rev-vdW-DF2 gives an interstitial H atom beneath the Cu(111) surface (8 H* per cell, areal density 15.8 nm⁻², weakest-binding one moved to its minimum-energy site 2.15–4.3 Å under the surface, other H* staying adsorbed) a H z-coordinate relative to the top atoms of the clean slab (positive towards vacuum) of -2.96 angstrom, a shortest H–Cu distance of 1.79 angstrom, a distance between H and its nearest H neighbour in the adsorbed layer of 4.23 angstrom and a Bader charge of the hydrogen atom of -0.22 e.

rev-vdW-DF2 gives interstitially dissolved hydrogen just under the stepped (321) face of molybdenum (6 H* per cell, areal density 10.8 nm⁻², weakest-binding one moved to its minimum-energy site 2.15–4.3 Å under the surface, other H* staying adsorbed) a H z-coordinate relative to the top atoms of the clean slab (positive towards vacuum) of -4.85 angstrom, a shortest H–Mo distance of 1.84 angstrom, a distance between H and its nearest H neighbour in the adsorbed layer of 6.09 angstrom and a Bader charge of the hydrogen atom of -0.48 e.

rev-vdW-DF2 gives the transition state for diffusion of H into the Si-terminated tetragonal WSi2(112) surface (1.2 H/nm², most stable surface site ↔ most stable subsurface site within the top 2.15 Å) a H z-coordinate relative to the top atoms of the clean slab (positive towards vacuum) of -1.81 angstrom, a shortest H–Si distance of 1.63 angstrom, a shortest H–W distance of 1.74 angstrom and a Bader charge of the hydrogen atom of -0.66 e.

rev-vdW-DF2 gives H at a subsurface interstitial site of the Al/Ni-terminated NiAl(110) surface (7 H* per cell, areal density 10.0 nm⁻², weakest-binding one moved to its minimum-energy site 2.15–4.3 Å under the surface, other H* staying adsorbed) a H z-coordinate relative to the top atoms of the clean slab (positive towards vacuum) of -3.13 angstrom, a shortest H–Ni distance of 1.60 angstrom, a distance between H and its nearest H neighbour in the adsorbed layer of 4.29 angstrom and a Bader charge of the hydrogen atom of -0.60 e.